Simulation summary

C₂N₂Te₂ (P2₁2₁2₁, no. 19), at 4 GPa / HSE06+D3 / mean atomic volume 20 Å3/atom
A15 Cr3Pt (Pm-3n), +0.75% biaxial strain in the (111) plane / rSCAN / mean density of states in a window of roughly ±0.2 eV centred on E_F 1.427 states/eV per atom
Fe3Al2Ge (P-3m1) / DFT-PBEsol / G_H 118.5 GPa / Hill Young's modulus E_H 298.0 GPa / elastic stiffness c11 381.8 GPa / elastic stiffness c12 128.9 GPa / elastic stiffness c13 105.7 GPa / elastic stiffness c33 395.7 GPa
Mo₃TiS₄Se₄ (P3m1, no. 156) / r2SCAN+D3(BJ) (remark: doubtful: the gap is so narrow that the bands may be crossed or inverted) / calculated minimum vertical band gap 0.910 eV
Al₆MnLa (P4/mmm, no. 123), spins ferromagnetic / DFT (LDA) / E_form -0.2 eV atom⁻¹
Al₃InSb₂As₂ (R3m, no. 160) / DFT-PBEsol / mean atomic volume 27 Å3/atom
NiPtF6 (P312) / DFT-PBEsol / magnetic moment 0.2 μ_B/atom [measured: NiPtF6 (LiSbF6 type, R-3): saturation moment per atom 0.136 μB (4.2 K, magnetization vs 1/H)]
InGa₂B₂Bi₅ (R3m, no. 160), +1.2% biaxial strain in the (0001) plane / DFT-PBEsol / mean atomic volume 29 Å3/atom
TiIrRhIn (I-4m2) / PET-MAD-S 1.6 (machine-learned potential) / E_form -0.7 eV atom⁻¹
Ag₄Au₂Pt (Cmmm, no. 65) / DFT-r2SCAN / mean density of states in a window of roughly ±0.2 eV centred on E_F 0.280 states/eV per atom
CdAg₂S₂ (P2₁/c, no. 14) / DFT-PBEsol / Debye temperature from elastic wave velocities 142.4 K
SnPb₂CdS₄ (C2/m, no. 12), on the lattice of MgPb2SnS4 / DFT-PBEsol / G_H 27.42 GPa / Hill Young's modulus E_H 72.72 GPa / Hill-averaged Poisson ratio 0.326 / longitudinal sound speed in the polycrystalline material 3.920 km s⁻¹ / v_t (polycrystal) 1.991 km s⁻¹
BiLi₂RbCs₃As (P3m1, no. 156) / DFT-HSE06 (remark: doubtful: it relaxed to a cell whose proportions differ from the given one's by over 8%) / mean atomic volume 44 Å3/atom
Pb7S3SeTe3 (R3m) / DFT-HSE06 (remark: doubtful: it includes the strain energy of another functional's geometry) / E_form -0.5 eV atom⁻¹
C₃Si₇ (Cm, no. 8) / GFN1-xTB (tight binding) / calculated energy band gap 0.0 eV
CdBa₂N₂ (I4/mmm, no. 139), +1% uniaxial strain along [110], other dimensions held / DFT-PBEsol / strain energy 0.553 meV atom⁻¹ / tension-positive uniaxial stress 0.880 GPa